Simulation summary

We ran r2SCAN+rVV10 on MnAl$_{2}$Te$_{4}$ (I-4, no. 82) and found that its crystal density is 4.67 g/cm^3, its ΔE vs. competing phases is -15 meV per atom and its atomization energy per atom is 3.54 eV/atom.
We ran r2SCAN+rVV10 on Cs$_{3}$Sc$_{3}$Zr$_{2}$S$_{10}$ (Cm, no. 8) and found that its crystal density is 3.45 g/cm^3, its ΔE vs. competing phases is -22 meV per atom and its atomization energy per atom is 5.22 eV/atom.